{"compound": "orthorhombic TiNb2", "space_group": "Cmcm", "system": "+2% biaxial strain in the (100) plane, other dimensions held", "method": "HSE06", "N(E) within ~0.2 eV of E_F [states/eV per atom]": 1.058, "total energy per atom referenced to zero strain [meV per atom]": 14.40, "half-trace of the in-plane stress tensor (compression negative) [GPa]": 6.183}
{"compound": "tetragonal O", "space_group": "I4/mmm", "system": "at 2 GPa", "method": "LDA", "N(E) within ~0.2 eV of E_F [states/eV per atom]": 0.335, "average band velocity magnitude at E_F [10⁵ m/s]": 6.312}